Simulation summary

SrCuSF (P4/nmm), partner: Ag(111), face: (0 0 1) by r²SCAN+rVV10 => r2SCAN+rVV10 work of adhesion W_ad with Ag(111) 1.45 J/m^2, ratio of work of adhesion to work of cohesion for the interface with Ag(111) (DFT, r2SCAN+rVV10) 0.62, r2SCAN+rVV10 interfacial energy with Ag(111) 0.93 J/m^2
chalcopyrite BeGeN2, partner: Ag(111) by r²SCAN+rVV10 => r2SCAN+rVV10 work of adhesion W_ad with Ag(111) 1.45 J/m^2, ratio of work of adhesion to work of cohesion for the interface with Ag(111) (DFT, r2SCAN+rVV10) 0.62, r2SCAN+rVV10 interfacial energy with Ag(111) 2.29 J/m^2
Al2Si8C9O (P21), partner: Ag(111) by r²SCAN+rVV10 => r2SCAN+rVV10 work of adhesion W_ad with Ag(111) 1.74 J/m^2, ratio of work of adhesion to work of cohesion for the interface with Ag(111) (DFT, r2SCAN+rVV10) 0.74, r2SCAN+rVV10 interfacial energy with Ag(111) 1.92 J/m^2
orthorhombic magnesium germanium nitride, partner: Ag(111), face: (1 0 0) by r²SCAN+rVV10 => r2SCAN+rVV10 work of adhesion W_ad with Ag(111) 1.48 J/m^2, ratio of work of adhesion to work of cohesion for the interface with Ag(111) (DFT, r2SCAN+rVV10) 0.63, r2SCAN+rVV10 interfacial energy with Ag(111) 1.72 J/m^2
RuC3O3Br2 (C2/m) by r²SCAN+rVV10 => r2SCAN+rVV10 work of adhesion W_ad with Ag(111) 0.23 J/m^2
Sr2NF (strontium nitride fluoride) (I41/amd), partner: Ag(111) by r²SCAN+rVV10 => r2SCAN+rVV10 work of adhesion W_ad with Ag(111) 0.75 J/m^2
LiGe2N3 (Cmc21), partner: Ag(111) by r²SCAN+rVV10 => r2SCAN+rVV10 work of adhesion W_ad with Ag(111) 1.24 J/m^2, ratio of work of adhesion to work of cohesion for the interface with Ag(111) (DFT, r2SCAN+rVV10) 0.53, r2SCAN+rVV10 interfacial energy with Ag(111) 1.65 J/m^2
normal spinel magnesium orthostannate, partner: Ag(111) by r²SCAN+rVV10 => r2SCAN+rVV10 work of adhesion W_ad with Ag(111) 1.44 J/m^2